First-principles data

formula	space group	theory	result	expt.
Rb2TaBr6	Fm-3m, no. 225	r2SCAN+rVV10	total magnetic moment per atom 0.11 μ_B/atom	-
Li2RaZnAs2	P3m1, no. 156	r2SCAN meta-GGA	volumetric mass density 5.72 g/cm3; energy relative to competing phases -9 meV per atom; cohesive energy 2.85 eV atom⁻¹	-
Sr4Ta2O9	P-3m1, no. 164	DFT (PBE)	volume per atom 15.7 Å³ per atom	-
Li2SnTeI2	I4/mmm	HSE06 hybrid DFT	computed smallest valence-to-conduction band separation at the same k-point 0.52 eV	-
Ca2ZnGe	Pmn21	r2SCAN meta-GGA	volumetric mass density 3.58 g/cm3; energy relative to competing phases 67 meV per atom; cohesive energy 2.91 eV atom⁻¹; total density of states (TDOS) at EF 0.20 per eV per atom	-
Mg2PtSi	P63/mmc, no. 194	r2SCAN meta-GGA	heat of formation -0.67 eV atom⁻¹	-
Mn2F5	C2/c, no. 15	r2SCAN+U fit to orders	spin-wave bandwidth from exchange constants fitted to magnetic orderings 46 meV; Weiss constant from a fit to ordered spin states 141 K; spin-wave speed c from a spin model fitted to the energies of magnetic orderings 4.4 km/s; Néel temperature in the mean-field approximation from a fit to the energies of magnetic configurations 204 K	Mn2F5 (phase not stated): Curie-Weiss temperature = -45 K (magnetic susceptibility)
Fe5NiAs6	C2/m	r2SCAN meta-GGA	maximum on-site magnetic moment 2.57 Bohr magnetons; μ0M 0.17 T; abs(P(EF)) 9 %; magnetic energy difference ΔE = E_other − EFM (lowest-energy other order) -61.9 meV per magnetic atom	-